tetragonal Mg₅S₃Se₂ (I4̄m2) was studied in DFT (PBEsol), where its single-crystal elastic constant C33 equals 63.70 GPa, its single-crystal elastic constant C44 equals 24.83 GPa, its Poisson's ratio (Voigt–Reuss–Hill average) equals 0.359, its vL (polycrystal) equals 5.387 km/s, its transverse wave speed cT in a polycrystalline solid equals 2.529 km/s and its ΘD (elastic) equals 294.0 K.
Within DFT (PBEsol), Ni3In2Bi (P6/mmm) is found to have a single-crystal elastic constant C33 of 195.3 GPa, a single-crystal elastic constant C44 of 50.31 GPa, a Poisson's ratio (Voigt–Reuss–Hill average) of 0.331, a vL (polycrystal) of 4.214 km/s, a transverse wave speed cT in a polycrystalline solid of 2.119 km/s and a ΘD (elastic) of 273.3 K.
Within DFT-LDA, tetragonal NaGaSnO₄ (I4̄) (remark: doubtful: it relaxed to a cell whose proportions differ from the given one's by over 8%) is found to have a single-crystal elastic constant C33 of 32.92 GPa, a single-crystal elastic constant C44 of 18.50 GPa, a Poisson's ratio (Voigt–Reuss–Hill average) of 0.322, a vL (polycrystal) of 3.772 km/s, a transverse wave speed cT in a polycrystalline solid of 1.934 km/s and a ΘD (elastic) of 261.5 K.
Within DFT (PBEsol), Ti4AlN2S (P-6m2) is found to have a single-crystal elastic constant C33 of 328.2 GPa, a single-crystal elastic constant C44 of 145.9 GPa, a Poisson's ratio (Voigt–Reuss–Hill average) of 0.218, a vL (polycrystal) of 8.495 km/s, a transverse wave speed cT in a polycrystalline solid of 5.101 km/s and a ΘD (elastic) of 726.5 K.
rhombohedral Ta₂V₃Ni (R3̄m) was studied in DFT (PBEsol), where its single-crystal elastic constant C33 equals 391.6 GPa, its single-crystal elastic constant C44 equals 89.46 GPa, its direction-averaged ωp equals 3.696 eV, its in-plane Drude plasma frequency equals 3.743 eV, its Drude plasma energy ħω_p along the c axis equals 3.601 eV and its direction-averaged ρλ equals 10.18 10⁻¹⁶ Ω m².
rhombohedral WTi₂TaC₄ (R3m) was studied in DFT (PBEsol), where its single-crystal elastic constant C33 equals 541.4 GPa, its single-crystal elastic constant C44 equals 236.1 GPa, its Poisson's ratio (Voigt–Reuss–Hill average) equals 0.223, its vL (polycrystal) equals 7.609 km/s, its transverse wave speed cT in a polycrystalline solid equals 4.541 km/s and its ΘD (elastic) equals 689.0 K.
Within DFT (PBEsol), MgGeP2 (I-42d) is found to have a single-crystal elastic constant C33 of 78.62 GPa, a single-crystal elastic constant C44 of 44.56 GPa, a Poisson's ratio (Voigt–Reuss–Hill average) of 0.308, a vL (polycrystal) of 6.021 km/s, a transverse wave speed cT in a polycrystalline solid of 3.172 km/s and a ΘD (elastic) of 377.4 K.
Within HSE12s, tetragonal In₄NPAs₂ (P4̄2m) is found to have a single-crystal elastic constant C33 of 109.5 GPa, a single-crystal elastic constant C44 of 43.60 GPa, a Poisson's ratio (Voigt–Reuss–Hill average) of 0.302, a theoretical Vickers hardness (Hv, empirical model) of 5.284 GPa, a vL (polycrystal) of 4.651 km/s and a transverse wave speed cT in a polycrystalline solid of 2.479 km/s.
Within HISS, tetragonal Cu₄TiTe₄ (I4̄2m) is found to have a single-crystal elastic constant C33 of 78.43 GPa, a single-crystal elastic constant C44 of 29.97 GPa, a highest Γ-point phonon frequency of the simulation cell of 290.4 1/cm, a Poisson's ratio (Voigt–Reuss–Hill average) of 0.274, a vL (polycrystal) of 3.687 km/s and a transverse wave speed cT in a polycrystalline solid of 2.056 km/s.
trigonal TiSnTaSe₆ (P3m1) was studied in HSE06+D3(BJ), where its single-crystal elastic constant C33 equals 62.12 GPa, its single-crystal elastic constant C44 equals 19.54 GPa and its Poisson's ratio (Voigt–Reuss–Hill average) equals 0.225.
Al2CS (I-42d) was studied in DFT (PBEsol), where its single-crystal elastic constant C33 equals 169.4 GPa, its single-crystal elastic constant C44 equals 94.00 GPa, its Poisson's ratio (Voigt–Reuss–Hill average) equals 0.260, its vL (polycrystal) equals 8.760 km/s, its transverse wave speed cT in a polycrystalline solid equals 4.986 km/s and its ΘD (elastic) equals 666.4 K.
tetragonal CaPdRuSi₂ (I4̄m2) was studied in HISS, where its single-crystal elastic constant C33 equals 206.8 GPa, its single-crystal elastic constant C44 equals 80.79 GPa, its Poisson's ratio (Voigt–Reuss–Hill average) equals 0.227, its vL (polycrystal) equals 6.453 km/s, its transverse wave speed cT in a polycrystalline solid equals 3.835 km/s and its ΘD (elastic) equals 495.2 K.
tetragonal TaNi₆Sn (P4/mmm) was studied in DFT (PBEsol), where its single-crystal elastic constant C33 equals 296.0 GPa, its single-crystal elastic constant C44 equals 111.3 GPa, its Poisson's ratio (Voigt–Reuss–Hill average) equals 0.306, its vL (polycrystal) equals 5.521 km/s, its transverse wave speed cT in a polycrystalline solid equals 2.920 km/s and its ΘD (elastic) equals 422.5 K.
Within hybrid DFT (HSE06), tetragonal Ag₃GeS₄ (I4̄2m) is found to have a single-crystal elastic constant C33 of 71.53 GPa, a single-crystal elastic constant C44 of 19.49 GPa, a Poisson's ratio (Voigt–Reuss–Hill average) of 0.390, a vL (polycrystal) of 3.964 km/s, a transverse wave speed cT in a polycrystalline solid of 1.681 km/s and a ΘD (elastic) of 200.1 K.
Within DFT (r2SCAN), trigonal Mg₂YAs₂ (P3̄m1) is found to have a single-crystal elastic constant C33 of 117.3 GPa, a single-crystal elastic constant C44 of 55.81 GPa, a Poisson's ratio (Voigt–Reuss–Hill average) of 0.248, a vL (polycrystal) of 5.446 km/s, a transverse wave speed cT in a polycrystalline solid of 3.151 km/s and a ΘD (elastic) of 370.5 K.
Within HSEsol, tetragonal La₂Pt (I4/mcm) is found to have a single-crystal elastic constant C33 of 69.12 GPa, a single-crystal elastic constant C44 of 11.27 GPa, a Poisson's ratio (Voigt–Reuss–Hill average) of 0.381, a vL (polycrystal) of 2.974 km/s, a transverse wave speed cT in a polycrystalline solid of 1.305 km/s and a ΘD (elastic) of 143.3 K.
NaCdAs (P-6m2) was studied in DFT-LDA, where its single-crystal elastic constant C33 equals 36.82 GPa, its single-crystal elastic constant C44 equals 0.56 GPa and its Poisson's ratio (Voigt–Reuss–Hill average) equals 0.393.
Within DFT (PBEsol), tetragonal Zr₄W (I4/m) is found to have a single-crystal elastic constant C33 of 196.6 GPa, a single-crystal elastic constant C44 of 39.03 GPa, a Poisson's ratio (Voigt–Reuss–Hill average) of 0.327, a vL (polycrystal) of 4.287 km/s, a transverse wave speed cT in a polycrystalline solid of 2.175 km/s and a ΘD (elastic) of 264.3 K.
tetragonal Lu₂RhNi (P4/mmm) was studied in DFT (r2SCAN), where its single-crystal elastic constant C33 equals 178.5 GPa, its single-crystal elastic constant C44 equals 50.20 GPa, its Poisson's ratio (Voigt–Reuss–Hill average) equals 0.317, its vL (polycrystal) equals 3.926 km/s, its transverse wave speed cT in a polycrystalline solid equals 2.031 km/s and its ΘD (elastic) equals 257.9 K.
tetragonal AgCdPO₄ (I4̄) was studied in DFT (PBEsol), where its single-crystal elastic constant C33 equals 58.63 GPa, its single-crystal elastic constant C44 equals 13.15 GPa, its Poisson's ratio (Voigt–Reuss–Hill average) equals 0.431, its vL (polycrystal) equals 4.017 km/s, its transverse wave speed cT in a polycrystalline solid equals 1.400 km/s and its ΘD (elastic) equals 189.7 K.
LiHgSBr (P3m1) was studied in DFT-LDA, where its single-crystal elastic constant C33 equals 44.04 GPa, its single-crystal elastic constant C44 equals 4.47 GPa, its Poisson's ratio (Voigt–Reuss–Hill average) equals 0.409, its vL (polycrystal) equals 3.070 km/s, its transverse wave speed cT in a polycrystalline solid equals 1.202 km/s and its ΘD (elastic) equals 140.0 K.
Al2TeSe4 (I4/m) was studied in SOGGA, where its single-crystal elastic constant C33 equals 94.69 GPa, its single-crystal elastic constant C44 equals 21.70 GPa, its Poisson's ratio (Voigt–Reuss–Hill average) equals 0.159, its vL (polycrystal) equals 3.519 km/s, its transverse wave speed cT in a polycrystalline solid equals 2.240 km/s and its ΘD (elastic) equals 253.2 K.
trigonal ScGe₂InSe₅ (P3m1) was studied in rVV10, where its single-crystal elastic constant C33 equals 41.35 GPa, its single-crystal elastic constant C44 equals 10.02 GPa and its Poisson's ratio (Voigt–Reuss–Hill average) equals 0.311.
tetragonal TiWMo₂Si₈ (P4/mmm) was studied in hybrid DFT (HSE06), where its single-crystal elastic constant C33 equals 460.0 GPa, its single-crystal elastic constant C44 equals 213.0 GPa, its Poisson's ratio (Voigt–Reuss–Hill average) equals 0.174, its vL (polycrystal) equals 8.116 km/s, its transverse wave speed cT in a polycrystalline solid equals 5.098 km/s and its ΘD (elastic) equals 703.2 K.